Relaxed structures from a DFT study of interstitial Rh in Al2O3 (R-3c)

They can include metastable forms and reference structures, such as a clean host or a free molecule. Learned potentials proposed many of the starting structures, and made any amorphous part.

A periodic cell (Al76O114Rh, charge +3), relaxed in HSE06:
191
Lattice="4.7529 10.9763 -4.3267 7.1293 -9.6043 -4.3267 -11.8822 -1.372 -4.3267" pbc="T T T"
O -0.733 -1.487 -11.903
O 1.66 0.133 -11.908
O -0.793 1.449 -11.887
Al 0.027 -0.084 -11.072
Al -0.001 2.744 -10.826
Al -0.002 -2.764 -10.573
Al -2.461 1.3 -10.578
Al 2.48 1.335 -10.577
O 0.768 1.32 -9.819
O -1.618 2.79 -9.819
O 0.847 4.122 -9.819
O -1.653 -5.371 -9.727
O -3.821 -4.094 -9.743
O 0.918 -4.113 -9.728
O 3.099 -2.852 -9.729
O -1.644 -2.847 -9.735
O -4.019 -1.25 -9.75
O 5.487 -1.256 -9.738
O 0.73 -1.242 -9.733
O -1.426 0.021 -9.735
O 3.309 -0.016 -9.733
O -4.046 1.257 -9.733
O 5.467 1.261 -9.75
O 3.07 2.871 -9.735
O -3.818 4.104 -9.733
O -1.646 5.34 -9.735
Al -0.001 -5.483 -8.895
Al -4.729 -5.44 -8.943
Al -2.391 -1.379 -8.89
Al 2.387 -1.38 -8.882
Al 7.134 -1.361 -8.899
Al -4.766 2.737 -8.882
Al 4.764 2.736 -8.89
Al -2.377 6.875 -8.89
Al -4.754 -8.232 -8.799
Rh -0.001 2.744 -8.576
Al -2.366 -4.103 -8.42
Al 2.368 -4.111 -8.406
Al -0.017 -0.073 -8.371
Al -4.761 -0.004 -8.413
Al 4.758 -0.005 -8.413
Al 9.508 -0.01 -8.428
Al 2.447 4.138 -8.371
Al -2.433 4.166 -8.371
Al -4.747 8.216 -8.42
O -0.947 -9.584 -7.575
O -3.237 -8.271 -7.56
O -5.479 -6.899 -7.56
O -0.724 -6.751 -7.577
O -3.324 -5.489 -7.581
O 1.449 -5.485 -7.57
O -5.486 -4.26 -7.575
O -0.736 -4.238 -7.561
O 4.019 -4.221 -7.567
O -3.114 -2.636 -7.575
O 1.64 -2.623 -7.569
O 6.405 -2.625 -7.565
O -5.675 -1.376 -7.58
O -0.937 -1.401 -7.567
O 3.827 -1.368 -7.569
O 8.587 -1.364 -7.579
O -3.108 -0.117 -7.579
O 1.642 -0.086 -7.589
O 6.404 -0.11 -7.58
O -5.476 1.485 -7.569
O 4.03 1.484 -7.579
O 8.807 1.495 -7.575
O -3.273 2.736 -7.589
O 6.215 2.738 -7.575
O -5.469 4.006 -7.569
O 4.057 4.005 -7.567
O 8.79 3.983 -7.581
O -7.852 5.602 -7.57
O -3.123 5.627 -7.567
O 1.628 5.581 -7.589
O -5.68 6.871 -7.561
O -0.925 6.864 -7.579
O -3.104 8.13 -7.575
O -0.718 1.375 -7.416
O 1.543 2.807 -7.416
O -0.828 4.049 -7.416
Al 2.363 -6.862 -6.739
Al -7.216 -6.843 -6.746
Al -2.319 -6.795 -6.746
Al -0.005 -2.758 -6.717
Al -4.753 -2.718 -6.736
Al 4.754 -2.736 -6.737
Al 9.51 -2.732 -6.739
Al 2.418 1.339 -6.688
Al -7.124 1.366 -6.737
Al -2.427 1.352 -6.688
Al 7.106 1.359 -6.736
Al -4.764 5.498 -6.717
Al 0.006 5.541 -6.688
Al 4.766 5.491 -6.717
Al -2.355 9.591 -6.736
Al 2.366 -9.606 -6.261
Al 4.724 -5.478 -6.272
Al -4.774 -5.38 -6.251
Al -7.124 -1.38 -6.261
Al 7.132 -1.363 -6.261
Al -9.484 2.762 -6.272
Al 0.017 -5.48 -6.246
Al -2.384 -1.384 -6.24
Al 2.375 -1.391 -6.242
Al 4.765 2.744 -6.24
Al -4.77 2.754 -6.242
Al -2.384 6.871 -6.24
Al 2.392 6.869 -6.242
Al 7.112 6.871 -6.246
Al -0.001 2.744 -6.039
O 5.648 -6.892 -5.487
O 7.841 -5.563 -5.487
O 3.078 -8.122 -5.417
O 0.909 -6.86 -5.408
O -1.667 -5.607 -5.407
O 3.1 -5.606 -5.4
O -8.774 -4.014 -5.408
O -4.019 -3.986 -5.406
O 0.725 -4.008 -5.401
O 5.49 -4.031 -5.394
O -6.204 -2.755 -5.423
O -1.457 -2.75 -5.402
O 3.302 -2.755 -5.41
O -8.765 -1.505 -5.416
O -4.034 -1.48 -5.411
O 0.724 -1.491 -5.413
O 5.488 -1.496 -5.409
O -6.417 0.11 -5.409
O -1.672 0.097 -5.395
O 3.107 0.095 -5.409
O -8.614 1.376 -5.394
O -3.849 1.376 -5.409
O 0.937 1.356 -5.361
O 5.674 1.363 -5.411
O -6.415 2.633 -5.41
O -1.671 2.626 -5.361
O 3.127 2.62 -5.395
O -4.03 4.234 -5.413
O 0.732 4.249 -5.361
O 5.485 4.23 -5.402
O -1.458 5.514 -5.395
O 3.304 5.489 -5.413
O 5.484 6.748 -5.401
O 0.739 6.76 -5.409
O 3.11 8.354 -5.41
O 0.926 9.617 -5.409
Al 4.698 -8.235 -4.616
Al -2.377 -4.102 -4.555
Al 2.371 -4.119 -4.568
Al -9.478 -0.046 -4.616
Al -4.766 -0.001 -4.572
Al -0.012 -0.029 -4.57
Al 4.759 -0.011 -4.572
Al -2.397 4.14 -4.57
Al 2.406 4.121 -4.57
Al 4.756 8.229 -4.568
Al 2.358 -6.858 -4.093
Al -0.002 -2.754 -4.079
Al -4.753 -2.737 -4.086
Al 4.742 -2.742 -4.102
Al 2.393 1.35 -4.072
Al -7.123 1.379 -4.102
Al -2.405 1.368 -4.072
Al 0.01 5.514 -4.072
Al 4.761 5.492 -4.079
O 3.83 -4.111 -3.25
O -5.485 -1.259 -3.253
O 4.03 -1.268 -3.252
O -0.735 1.242 -3.274
O -5.49 1.259 -3.252
O 1.667 2.859 -3.274
O -0.935 4.13 -3.274
O 1.66 -5.378 -3.234
O -0.926 -4.128 -3.243
O -3.107 -2.862 -3.242
O 1.647 -2.863 -3.243
O -0.732 -1.269 -3.24
O -3.307 0 -3.239
O 1.456 -0.019 -3.245
O 4.029 1.252 -3.239
O -3.122 2.863 -3.245
O 3.839 4.117 -3.24
O 1.663 5.387 -3.245
Al -0.001 2.744 -2.598
Al -2.386 -1.374 -2.41
Al 2.383 -1.383 -2.413
Al 0.004 -0.029 -1.946
O 0.767 1.478 -1.161
O 0.927 -1.373 -1.074
O -1.632 -0.09 -1.067

A periodic cell (Al76O114Rh, charge +2, net moment 1 μB), relaxed in HSE06:
191
Lattice="4.7529 10.9763 -4.3267 7.1293 -9.6043 -4.3267 -11.8822 -1.372 -4.3267" pbc="T T T"
O -0.73 -1.483 -11.903
O 1.644 0.076 -11.888
O -0.95 1.345 -11.889
Al -0.016 -0.014 -11.042
Al 0.014 -2.73 -10.592
Al -2.387 1.371 -10.575
Al 2.365 1.313 -10.534
O -1.538 -5.289 -9.863
O -3.81 -4.116 -9.74
O 0.948 -4.089 -9.745
O 3.114 -2.855 -9.729
O -1.646 -2.82 -9.745
O -4.027 -1.258 -9.737
O 0.728 -1.261 -9.731
O 5.481 -1.261 -9.735
O -1.458 0.009 -9.733
O 3.302 -0.019 -9.725
O 0.72 1.246 -9.704
O -4.027 1.26 -9.739
O 5.475 1.259 -9.743
O 3.088 2.812 -9.657
O -1.649 2.858 -9.742
O -3.833 4.116 -9.736
O 0.893 4.14 -9.666
O -1.664 5.378 -9.731
Al -4.826 -5.416 -8.897
Al 0.086 -5.444 -8.927
Al 2.375 -1.383 -8.884
Al 7.127 -1.363 -8.901
Al -2.381 -1.334 -8.898
Al -4.746 2.744 -8.899
Al -0.028 2.726 -8.868
Al 4.773 2.729 -8.874
Al -2.382 6.863 -8.887
Rh -2.377 -6.86 -8.654
Al -4.841 -8.277 -8.381
Al 2.403 -4.102 -8.41
Al -2.352 -4.013 -8.437
Al -4.75 -0.002 -8.42
Al 0.002 -0.008 -8.402
Al 4.753 -0.009 -8.406
Al 9.505 0.011 -8.423
Al -2.385 4.117 -8.408
Al -4.75 8.195 -8.409
Al 2.375 4.113 -8.242
O -0.944 -9.605 -7.567
O -5.464 -6.733 -7.568
O 1.455 -5.49 -7.58
O -3.269 -5.426 -7.555
O -0.725 -4.251 -7.587
O -5.487 -4.222 -7.57
O 4.034 -4.23 -7.568
O -3.11 -2.611 -7.575
O 1.65 -2.638 -7.569
O 6.405 -2.631 -7.565
O -5.679 -1.367 -7.57
O -0.922 -1.376 -7.572
O 3.831 -1.375 -7.564
O 8.579 -1.353 -7.582
O -3.105 -0.107 -7.574
O 1.65 -0.121 -7.565
O 6.399 -0.111 -7.572
O -5.467 1.483 -7.576
O -0.734 1.478 -7.562
O 4.035 1.477 -7.565
O 8.767 1.484 -7.578
O -3.298 2.744 -7.571
O 6.211 2.746 -7.574
O -5.482 4.003 -7.565
O -0.74 3.997 -7.568
O 8.78 4.008 -7.578
O -7.851 5.614 -7.603
O -3.104 5.6 -7.568
O -5.673 6.852 -7.574
O -0.925 6.86 -7.577
O -3.104 8.118 -7.57
O -0.699 -6.811 -7.541
O 1.445 2.731 -7.538
O 4.039 4.004 -7.544
O 1.641 5.611 -7.546
O -3.217 -8.431 -7.444
Al 9.515 -2.685 -6.773
Al -7.086 1.359 -6.76
Al -7.142 -6.861 -6.725
Al 2.385 -6.863 -6.727
Al -4.754 -2.731 -6.727
Al 0.005 -2.738 -6.729
Al 4.751 -2.738 -6.73
Al 2.384 1.347 -6.729
Al -2.384 1.369 -6.729
Al 7.13 1.37 -6.734
Al -4.744 5.489 -6.732
Al -0.025 5.492 -6.735
Al 4.769 5.508 -6.739
Al -2.373 9.593 -6.724
Al -2.395 -6.905 -6.381
Al 2.376 -9.61 -6.25
Al 4.742 -5.486 -6.253
Al -7.13 -1.386 -6.254
Al -2.37 -1.369 -6.251
Al 7.124 -1.361 -6.257
Al -4.742 2.745 -6.255
Al 2.367 6.885 -6.252
Al 7.135 6.863 -6.251
Al -4.798 -5.476 -6.22
Al 0.022 -5.465 -6.234
Al 2.376 -1.376 -6.243
Al -0.018 2.725 -6.241
Al 4.776 2.741 -6.246
Al -2.379 6.863 -6.246
O 3.094 -8.119 -5.412
O 0.906 -6.863 -5.416
O 5.673 -6.858 -5.4
O -1.628 -5.611 -5.36
O 3.096 -5.6 -5.413
O 7.827 -5.537 -5.44
O -8.779 -4.009 -5.407
O -4.02 -4.015 -5.415
O 0.73 -3.999 -5.412
O 5.458 -3.998 -5.41
O -1.454 -2.752 -5.421
O -6.205 -2.749 -5.411
O 3.294 -2.741 -5.403
O -8.774 -1.506 -5.406
O -4.021 -1.492 -5.412
O 0.727 -1.485 -5.406
O 5.484 -1.486 -5.402
O -6.397 0.106 -5.41
O -1.651 0.111 -5.408
O 3.106 0.109 -5.402
O -8.615 1.31 -5.425
O -3.835 1.371 -5.409
O 0.921 1.365 -5.401
O 5.676 1.373 -5.404
O -6.42 2.617 -5.412
O -1.653 2.629 -5.4
O 3.11 2.621 -5.434
O -4.029 4.224 -5.403
O 0.712 4.229 -5.436
O 5.491 4.235 -5.413
O -1.46 5.487 -5.406
O 3.306 5.501 -5.442
O 0.716 6.756 -5.415
O 5.485 6.755 -5.418
O 3.101 8.353 -5.415
O 0.92 9.608 -5.416
Al 2.376 4.119 -4.738
Al 4.724 -8.246 -4.57
Al -2.376 -4.1 -4.557
Al 2.377 -4.114 -4.565
Al -4.724 -0.016 -4.571
Al -0.004 -0.006 -4.568
Al 4.758 0.001 -4.569
Al -2.379 4.111 -4.567
Al 4.749 8.24 -4.579
Al -9.532 -0.104 -4.544
Al 2.378 -6.855 -4.086
Al -4.76 -2.745 -4.085
Al 0.002 -2.738 -4.085
Al 4.722 -2.728 -4.082
Al -7.058 1.299 -4.083
Al -2.379 1.37 -4.088
Al 2.375 1.356 -4.097
Al -0.021 5.504 -4.106
Al 4.779 5.506 -4.112
O 1.652 -5.373 -3.254
O -0.923 -4.109 -3.252
O -3.108 -2.853 -3.252
O -5.486 -1.258 -3.252
O -3.296 -0.003 -3.25
O 1.627 2.867 -3.293
O 3.859 4.093 -3.315
O 1.663 5.421 -3.323
O 3.833 -4.115 -3.244
O 1.649 -2.855 -3.246
O -0.728 -1.259 -3.247
O 4.019 -1.252 -3.241
O 1.453 0.008 -3.233
O -5.459 1.254 -3.244
O -0.732 1.255 -3.242
O 4.018 1.271 -3.238
O -3.098 2.856 -3.24
O -0.908 4.119 -3.238
Al -2.377 -1.368 -2.41
Al 2.369 -1.375 -2.403
Al -0.024 2.721 -2.42
Al 2.394 4.162 -2.272
Al -0.006 -0.006 -1.925
O 0.921 -1.368 -1.082
O -1.652 -0.106 -1.085
O 0.723 1.507 -1.066

A periodic cell (Al76O114Rh, charge +1, net moment 2 μB), relaxed in HSE06:
191
Lattice="4.7529 10.9763 -4.3267 7.1293 -9.6043 -4.3267 -11.8822 -1.372 -4.3267" pbc="T T T"
O -0.723 -1.486 -11.899
O 1.642 0.116 -11.899
O -0.911 1.376 -11.892
Al 0 -0.003 -11.058
Al -0.003 -2.748 -10.58
Al -2.345 1.385 -10.573
Al 2.36 1.386 -10.591
O 3.094 -2.868 -9.757
O 5.509 -1.262 -9.798
O 3.281 -0.024 -9.798
O 5.467 1.286 -9.798
O 3.098 2.87 -9.757
O -1.64 -5.384 -9.742
O -3.808 -4.142 -9.735
O 0.917 -4.118 -9.737
O -1.648 -2.859 -9.736
O 0.719 -1.263 -9.738
O -4.034 -1.25 -9.737
O -1.45 0 -9.734
O -3.99 1.279 -9.734
O 0.732 1.26 -9.727
O -1.64 2.863 -9.733
O -3.827 4.119 -9.735
O 0.919 4.12 -9.734
O -1.65 5.373 -9.736
Al -4.748 -5.502 -8.889
Al -0.002 -5.486 -8.895
Al -2.371 -1.374 -8.894
Al 2.347 -1.4 -8.914
Al 7.168 -1.383 -8.914
Al -4.744 2.756 -8.889
Al 0.001 2.75 -8.891
Al 4.743 2.783 -8.914
Al -2.383 6.839 -8.897
Al 4.752 0 -8.726
Al -4.756 -8.232 -8.412
Al -2.378 -4.122 -8.417
Al 2.367 -4.128 -8.418
Al -4.724 0.028 -8.394
Al -0.006 0.002 -8.413
Al 9.521 -0.002 -8.418
Al -2.375 4.114 -8.412
Al 2.37 4.13 -8.418
Al -4.774 8.227 -8.411
O 3.796 -1.517 -7.67
O 6.544 -0.069 -7.67
O 3.917 1.586 -7.67
O -0.928 -9.594 -7.599
O -3.107 -8.341 -7.575
O -5.481 -6.753 -7.571
O -0.728 -6.745 -7.572
O -3.297 -5.492 -7.573
O 1.45 -5.491 -7.573
O 4.014 -4.261 -7.573
O -5.476 -4.242 -7.55
O -0.738 -4.235 -7.575
O 1.613 -2.65 -7.574
O -3.109 -2.632 -7.581
O 6.406 -2.619 -7.571
O -0.927 -1.371 -7.574
O 8.617 -1.393 -7.574
O -3.097 -0.109 -7.569
O 1.657 -0.122 -7.571
O -5.471 1.496 -7.55
O -0.729 1.487 -7.571
O 8.812 1.491 -7.573
O -3.294 2.747 -7.571
O 6.194 2.742 -7.571
O 1.431 2.77 -7.573
O -5.478 4.007 -7.573
O -0.737 4.012 -7.566
O 4.027 4.044 -7.574
O 8.781 4.004 -7.571
O -7.847 5.595 -7.575
O -3.106 5.596 -7.575
O 1.648 5.605 -7.573
O -5.678 6.859 -7.572
O -0.922 6.853 -7.573
O -3.11 8.11 -7.599
O -5.659 -1.348 -7.51
Al -2.377 9.604 -6.877
Al -7.128 -6.864 -6.727
Al -2.377 -6.854 -6.734
Al 2.373 -6.858 -6.731
Al -4.737 -2.757 -6.716
Al -0.032 -2.757 -6.734
Al 4.761 -2.825 -6.733
Al 9.533 -2.765 -6.734
Al -7.126 1.393 -6.716
Al -2.374 1.376 -6.727
Al 2.302 1.405 -6.733
Al 7.194 1.42 -6.733
Al -4.758 5.485 -6.734
Al 0.003 5.49 -6.731
Al 4.757 5.523 -6.734
Rh 4.753 0 -6.49
Al 2.396 -9.597 -6.264
Al -0.003 -5.484 -6.253
Al -2.38 6.84 -6.264
Al 2.381 6.86 -6.253
Al -4.753 -5.494 -6.247
Al 4.748 -5.522 -6.247
Al -2.377 -1.368 -6.249
Al 2.311 -1.42 -6.248
Al 7.203 -1.405 -6.248
Al -9.509 2.742 -6.249
Al -4.748 2.748 -6.247
Al -0.028 2.765 -6.247
Al 4.744 2.825 -6.248
Al 7.132 6.859 -6.249
Al -7.13 -1.372 -6.103
O 3.101 -8.125 -5.4
O 0.923 -6.852 -5.412
O 5.675 -6.872 -5.406
O -1.649 -5.596 -5.41
O 3.101 -5.604 -5.407
O 7.857 -5.605 -5.408
O -8.785 -4.007 -5.408
O -4.023 -4.008 -5.406
O 0.724 -4.004 -5.41
O 5.478 -4.044 -5.407
O -6.202 -2.754 -5.382
O -1.467 -2.748 -5.415
O 3.311 -2.742 -5.41
O -8.791 -1.484 -5.382
O -4.02 -1.488 -5.408
O 0.693 -1.491 -5.408
O -6.396 0.123 -5.382
O -1.654 0.114 -5.408
O -8.584 1.38 -5.408
O -3.829 1.374 -5.409
O 0.888 1.393 -5.407
O -6.4 2.636 -5.406
O -1.66 2.637 -5.406
O 3.099 2.619 -5.41
O -4.028 4.225 -5.407
O 0.725 4.233 -5.407
O 5.491 4.262 -5.408
O -1.458 5.492 -5.4
O 3.299 5.491 -5.41
O 0.733 6.743 -5.412
O 5.482 6.76 -5.415
O 3.108 8.342 -5.41
O 0.936 9.602 -5.431
O 5.588 -1.586 -5.311
O 2.961 0.07 -5.311
O 5.709 1.517 -5.311
Al 4.757 -8.236 -4.564
Al -2.374 -4.116 -4.568
Al 2.371 -4.12 -4.567
Al -9.521 0.016 -4.57
Al -4.732 0.005 -4.57
Al -0.016 0.002 -4.562
Al -2.383 4.114 -4.564
Al 2.375 4.122 -4.567
Al 4.751 8.23 -4.568
Al 4.752 0 -4.254
Al 2.381 -6.856 -4.087
Al -4.738 -2.76 -4.084
Al 4.763 -2.783 -4.067
Al -0.005 -2.74 -4.09
Al -7.123 1.393 -4.084
Al -2.376 1.374 -4.086
Al 2.337 1.383 -4.067
Al 0.001 5.482 -4.087
Al 4.758 5.49 -4.09
O 1.651 -2.852 -3.254
O -5.469 -1.26 -3.272
O 3.834 4.112 -3.254
O 1.652 -5.372 -3.247
O -0.923 -4.104 -3.248
O 3.83 -4.124 -3.243
O -3.102 -2.858 -3.245
O -0.732 -1.26 -3.247
O 4.038 -1.286 -3.183
O -3.294 0.001 -3.248
O 1.44 0.003 -3.223
O -5.474 1.263 -3.246
O -0.732 1.262 -3.244
O 3.996 1.262 -3.183
O -3.106 2.844 -3.239
O 1.642 2.862 -3.243
O -0.924 4.114 -3.245
O 1.651 5.372 -3.247
Al -2.371 -1.375 -2.407
Al 2.356 -1.379 -2.39
Al -0.005 2.744 -2.401
Al -0.006 0.003 -1.92
O 0.917 -1.372 -1.079
O -1.645 -0.112 -1.081
O 0.724 1.486 -1.082

A periodic cell (Al76O114Rh, charge +3), relaxed in DD-r2SCAN (32.2% exact exchange):
191
Lattice="4.7188 10.8976 -4.2966 7.0782 -9.5354 -4.2966 -11.797 -1.3622 -4.2966" pbc="T T T"
O -0.728 -1.475 -11.819
O 1.648 0.132 -11.825
O -0.787 1.44 -11.805
Al 0.027 -0.083 -10.993
Al 0 2.724 -10.752
Al -0.001 -2.744 -10.498
Al -2.444 1.292 -10.504
Al 2.462 1.324 -10.504
O 0.762 1.313 -9.754
O -1.604 2.77 -9.754
O 0.841 4.09 -9.754
O -1.64 -5.333 -9.658
O -3.794 -4.065 -9.674
O 0.912 -4.083 -9.659
O -1.632 -2.825 -9.666
O 3.077 -2.831 -9.66
O -3.989 -1.242 -9.68
O 0.725 -1.233 -9.664
O 5.448 -1.247 -9.668
O -1.416 0.023 -9.665
O 3.285 -0.016 -9.664
O -4.016 1.249 -9.664
O 5.429 1.252 -9.68
O 3.047 2.848 -9.665
O -3.79 4.075 -9.664
O -1.632 5.301 -9.665
Al -4.695 -5.402 -8.878
Al 0 -5.444 -8.831
Al -2.373 -1.369 -8.826
Al 2.371 -1.37 -8.818
Al 7.083 -1.351 -8.834
Al -4.731 2.718 -8.818
Al 4.731 2.716 -8.826
Al -2.359 6.826 -8.826
Al -4.719 -8.173 -8.736
Rh 0 2.724 -8.515
Al -2.349 -4.073 -8.361
Al -4.726 -0.003 -8.353
Al 4.725 -0.005 -8.353
Al 9.44 -0.01 -8.369
Al -4.713 8.157 -8.361
Al 2.351 -4.081 -8.346
Al -0.017 -0.074 -8.311
Al -2.416 4.138 -8.311
Al 2.432 4.109 -8.311
O -0.939 -9.515 -7.521
O -3.213 -8.213 -7.509
O -5.438 -6.85 -7.509
O -0.719 -6.704 -7.522
O -3.298 -5.45 -7.528
O 1.44 -5.445 -7.516
O -5.447 -4.229 -7.521
O -0.73 -4.207 -7.507
O 3.99 -4.19 -7.513
O -3.092 -2.619 -7.521
O 1.628 -2.605 -7.516
O 6.359 -2.606 -7.511
O -5.633 -1.366 -7.526
O -0.93 -1.392 -7.513
O 3.8 -1.358 -7.515
O 8.527 -1.354 -7.524
O -3.085 -0.115 -7.525
O 1.63 -0.083 -7.535
O 6.358 -0.109 -7.526
O -5.436 1.474 -7.515
O 4.001 1.472 -7.525
O 8.745 1.484 -7.521
O -3.247 2.716 -7.535
O 6.173 2.718 -7.521
O -5.429 3.978 -7.516
O 4.029 3.977 -7.513
O 8.727 3.955 -7.528
O 1.616 5.54 -7.535
O -7.795 5.562 -7.516
O -3.1 5.587 -7.513
O -5.638 6.822 -7.507
O -0.917 6.815 -7.525
O -3.081 8.073 -7.521
O -0.714 1.364 -7.364
O 1.534 2.786 -7.364
O -0.821 4.022 -7.364
Al -7.163 -6.793 -6.697
Al 2.346 -6.813 -6.69
Al -2.302 -6.747 -6.697
Al -4.719 -2.699 -6.687
Al -0.005 -2.739 -6.668
Al 4.721 -2.717 -6.688
Al 9.442 -2.713 -6.69
Al 7.056 1.349 -6.687
Al -7.073 1.356 -6.688
Al -4.729 5.459 -6.668
Al 4.733 5.452 -6.668
Al -2.337 9.522 -6.687
Al -2.408 1.341 -6.639
Al 2.401 1.331 -6.639
Al 0.006 5.501 -6.639
Al 2.35 -9.537 -6.217
Al 0.017 -5.44 -6.202
Al 4.691 -5.439 -6.228
Al -4.737 -5.341 -6.207
Al -7.072 -1.37 -6.217
Al -2.366 -1.375 -6.196
Al 2.358 -1.381 -6.198
Al 7.081 -1.354 -6.217
Al -9.415 2.743 -6.228
Al -4.735 2.734 -6.198
Al 4.732 2.725 -6.196
Al -2.367 6.822 -6.196
Al 2.375 6.819 -6.198
Al 7.062 6.821 -6.202
Al 0 2.724 -5.996
O 3.057 -8.064 -5.377
O 0.902 -6.812 -5.369
O 5.609 -6.843 -5.448
O -1.655 -5.567 -5.367
O 3.078 -5.565 -5.362
O 7.785 -5.523 -5.448
O -8.709 -3.986 -5.369
O -3.988 -3.958 -5.367
O 0.721 -3.98 -5.362
O 5.451 -4.003 -5.356
O -6.159 -2.736 -5.383
O -1.447 -2.731 -5.363
O 3.278 -2.735 -5.371
O -8.702 -1.493 -5.377
O -4.004 -1.469 -5.371
O 0.719 -1.479 -5.374
O 5.449 -1.484 -5.37
O -6.37 0.109 -5.37
O -1.659 0.095 -5.355
O 3.086 0.094 -5.369
O -8.551 1.366 -5.356
O -3.821 1.366 -5.369
O 5.633 1.353 -5.371
O -6.367 2.614 -5.371
O 3.106 2.602 -5.355
O -4 4.203 -5.374
O 5.447 4.199 -5.363
O 3.28 5.449 -5.374
O -1.448 5.476 -5.355
O 0.734 6.712 -5.369
O 5.445 6.7 -5.362
O 3.088 8.293 -5.371
O 0.919 9.548 -5.37
O 0.93 1.347 -5.322
O -1.658 2.607 -5.322
O 0.727 4.218 -5.322
Al 4.666 -8.176 -4.581
Al -9.409 -0.045 -4.581
Al -2.359 -4.073 -4.521
Al 2.355 -4.089 -4.534
Al -4.731 -0.001 -4.538
Al -0.011 -0.029 -4.536
Al 4.725 -0.011 -4.538
Al -2.379 4.11 -4.536
Al 2.389 4.091 -4.536
Al 4.723 8.17 -4.534
Al 2.342 -6.809 -4.064
Al -4.718 -2.717 -4.056
Al 4.709 -2.722 -4.072
Al -7.071 1.369 -4.072
Al -0.001 -2.734 -4.05
Al 2.377 1.34 -4.042
Al -2.387 1.357 -4.042
Al 0.01 5.475 -4.042
Al 4.727 5.452 -4.05
O 1.649 -5.34 -3.21
O -0.918 -4.099 -3.219
O 3.805 -4.082 -3.226
O -3.084 -2.841 -3.218
O 1.636 -2.842 -3.219
O -5.445 -1.25 -3.229
O -0.726 -1.261 -3.216
O 4.001 -1.259 -3.227
O -3.282 -0.001 -3.214
O 1.448 -0.018 -3.22
O -0.729 1.234 -3.25
O 4.001 1.244 -3.214
O -5.451 1.25 -3.227
O -3.099 2.841 -3.22
O 1.655 2.838 -3.25
O -0.927 4.1 -3.25
O 3.814 4.088 -3.216
O 1.651 5.349 -3.22
Al 0 2.724 -2.575
Al -2.368 -1.365 -2.391
Al 2.367 -1.373 -2.394
Al 0.004 -0.029 -1.932
O 0.762 1.467 -1.151
O 0.92 -1.363 -1.065
O -1.619 -0.089 -1.059
